{"compound": "tetragonal Mn1 O8 Si2 Sr2", "space_group": "P4bm", "method": "PBE+U", "magnetic moment [Bohr magnetons per atom]": 0.23}
{"compound": "monoclinic S1 Se3 Ti1 V1", "space_group": "Pm", "method": "PBE+D3(BJ)", "magnetic moment [Bohr magnetons per atom]": 0.16}
{"compound": "monoclinic Cs2LiCo3F12 (cesium lithium cobalt fluoride)", "space_group": "C2/m", "method": "r²SCAN", "magnetic moment [Bohr magnetons per atom]": 0.22}
{"compound": "trigonal TiCo2Cu intermetallic", "space_group": "P3m1", "method": "PBE", "magnetic moment [Bohr magnetons per atom]": 0.75}
{"compound": "tetragonal LaPrV2O6 (lanthanum praseodymium vanadium oxide)", "space_group": "P4/mmm", "method": "r²SCAN", "remark": "doubtful", "magnetic moment [Bohr magnetons per atom]": 0.60}
{"compound": "tetragonal PtNi2 intermetallic", "space_group": "I4/mmm", "method": "PBEsol", "magnetic moment [Bohr magnetons per atom]": 0.54}
{"compound": "monoclinic CrVTe4 (chromium vanadium telluride)", "space_group": "P2/m", "method": "rev-vdW-DF2", "magnetic moment [Bohr magnetons per atom]": 0.60}
{"compound": "PbCaFeNbO6", "space_group": "F-43m", "method": "WC", "magnetic moment [Bohr magnetons per atom]": 0.10}
{"compound": "trigonal Mo1 Re1 S3 Te1", "space_group": "P3m1", "system": "2 GPa", "method": "SCAN", "magnetic moment [Bohr magnetons per atom]": 0.12}
{"compound": "orthorhombic MnCoB (manganese cobalt boride)", "space_group": "Fmmm", "method": "LDA", "magnetic moment [Bohr magnetons per atom]": 0.66}
{"compound": "hexagonal ordered MnSe0.5Te0.5", "space_group": "P-6m2", "system": "-3.6% [0001] uniaxial strain", "method": "LAK", "magnetic moment [Bohr magnetons per atom]": 0.00}
{"compound": "orthorhombic Ca2Cr2O5 (calcium chromium oxide)", "space_group": "Pbam", "system": "biaxial ε_∥ = +2%, (001) plane", "method": "optB88-vdW", "remark": "not the ground state", "magnetic moment [Bohr magnetons per atom]": 0.67}